Calculations on [Cu(C₂H₃N₃)(OH)] in aqueous solution (linear, singlet, ligand bound by 1 ring N, protonated at ring N; ligand, in any protonation state: 1,2,4-triazole) with B3LYP-D4/C-PCM with no outer waters yield a highest harmonic wavenumber of 3800 cm-1.

With B3LYP-D4/C-PCM with no outer waters, we obtain for [Cu(HO₂)₂(H₂O)₃] in aqueous solution (square pyramidal, doublet, ligand bound by 2 O, protonated at O ×2; ligand, in any protonation state: peroxide) a highest harmonic wavenumber of 3841 cm-1.

Calculations on [Ta(C₆H₅O₇)(OH)₃]⁻ in aqueous solution (distorted octahedral, singlet, ligand bound by 1 alcohol O and 2 carboxyl O, protonated at carboxyl O; ligand, in any protonation state: citrate) with B3LYP-D4/C-PCM with no outer waters yield a highest harmonic wavenumber of 3821 cm-1.

Calculations on the aqueous species TiF(H₂O)₅³⁺ (oct., spin mult. 1) with B3LYP-D4/C-PCM with no outer waters yield a highest harmonic wavenumber of 3776 cm-1.

Calculations on aqueous [Fe(NH3)(H2O)5]²⁺ (octahedral, quintet) with B3LYP-D4/C-PCM with no outer waters yield a highest harmonic wavenumber of 3832 cm-1.

With B3LYP-D4/C-PCM with no outer waters, we obtain for [Ag(OH)(H₂O)] in aqueous solution (linear, S = 0) a highest harmonic wavenumber of 3814 cm-1.

With B3LYP-D4/C-PCM with no outer waters, we obtain for the aqueous species LaF(OH)(H₂O)₆⁺ (distorted dodecahedral, singlet) a highest harmonic wavenumber of 3841 cm-1.

Calculations on the aqueous species Sc(C₄H₄O₆)(H₂O)₄⁺ (pentagonal bipyramidal, singlet, ligand bound by 1 alcohol OH and 2 carboxyl O, protonated at alcohol O and coordinated alcohol O; ligand, in any protonation state: L-tartrate) with B3LYP-D4/C-PCM with no outer waters yield a highest harmonic wavenumber of 3834 cm-1.